First-principles data

orthorhombic CuNZr3 (space group Pmmm, #47) / HSE06 / electronic density of states near the Fermi level (within about 0.2 eV) 0.551 states/eV per atom
hexagonal chromous sulfide (CrS) (space group P63/mmc, #194), in the unit cell of CrSe / BEEF-vdW (remark: without LO-TO splitting) / highest phonon wavenumber at q = 0 (without LO–TO splitting) 224 cm^-1
orthorhombic C3Nb2Zr (space group Immm, #71) / r2SCAN / electronic density of states near the Fermi level (within about 0.2 eV) 0.307 states/eV per atom / polarization-averaged intraband plasma energy 6.129 eV / direction-averaged resistivity scaling figure of merit (ρ0λ) 9.962 10⁻¹⁶ Ω m²
In3Ga4P6As (space group R3m), -3% biaxial strain in the (0001) plane / HSE06 / volume per atom 22.0 Å3/atom
CsNaMgO2 (space group C2/c) / r2SCAN-L / theoretical band-gap energy 3.59 eV
ω-titanium, uniaxial strain ε = +1.2% along [1-100] / SG4 / theoretical band-gap energy 0.00 eV [observed: unstrained Ti (P63/mmc): band gap = 0 eV (a metal, no gap)]
Sn3Si2Ge4C3 (space group Cm) / SevenNet-l3i5 (machine-learned potential) / Voigt–Reuss–Hill shear modulus 30.56 GPa / E_VRH 82.18 GPa / frequency of the highest optical mode at Γ in the computed cell 742.0 cm^-1 / energy of mixing ΔE_mix (reference states: SnGe2C and SnSi2C, both in space group R3m) -53.57 meV per atom / ν (Hill average) 0.344 / empirically estimated Vickers hardness 4.615 GPa
AuIn5S4Se4 (space group P-42m) / PBEsol / min. optical phonon freq. at Γ (imag. as negative) 19.73 cm^-1
MgSn2 (space group P-62m) / r2SCAN+SOC / formation energy 0.08 eV atom⁻¹
TiAl3-type Ni3Ta, (100) biaxial strain, ε = +2.4% / LDA / electronic density of states near the Fermi level (within about 0.2 eV) 0.364 states/eV per atom / Fermi-surface average of vF 4.463 10⁵ m/s / elastic strain energy 11.48 meV per atom / average in-plane stress (tensile positive) 6.587 GPa
tetragonal Ga3Ir2Pd (space group P4/mmm, #123), +1.5% shear deformation between [100] and [001] / r2SCAN / min. optical phonon freq. at Γ (imag. as negative) 48.04 cm^-1
Y3NbRu4 (space group P4/mmm) / PBEsol / volume per atom 18.0 Å3/atom
tetragonal CuHfW (space group P4/nmm, #129) / PBEsol / formation energy -0.10 eV atom⁻¹
rhombohedral barium carbodiimide (BaCN2) (space group R-3m, #166) / PBEsol / frequency of the highest optical mode at Γ in the computed cell 2008 cm^-1
trigonal As2SSn2Te4 (space group P-3m1, #164) / r2SCAN+rVV10 / min. optical phonon freq. at Γ (imag. as negative) -49.36 cm^-1
Sb3AlN3P (space group P3m1) / PBEsol / electronic density of states near the Fermi level (within about 0.2 eV) 0.246 states/eV per atom